Q: What does r²SCAN give for the (Be_Al + Y_Al) complex in wurtzite aluminium nitride (P6_3mc) (net charge -1 e) (remark: such values missed their lab check)?
A: The initial-state N 1s core-level shift ΔE_B with respect to the perfect crystal for the atom at 1.3 Å from the defect centre is -1.42 eV, the initial-state N 1s core-level shift ΔE_B with respect to the perfect crystal for the atom at 1.9 Å from the defect centre is -0.46 eV, the ΔE_B(N 1s) relative to the perfect crystal (initial state, mean of 2 atoms 2.8 Å from the defect centre) is -0.99 eV, the ΔE_B(N 1s) relative to the perfect crystal (initial state, mean of 2 atoms 2.9 Å from the defect centre) is -0.90 eV and the initial-state N 1s core-level shift ΔE_B with respect to the perfect crystal for the atom at 3.5 Å from the defect centre is -0.66 eV.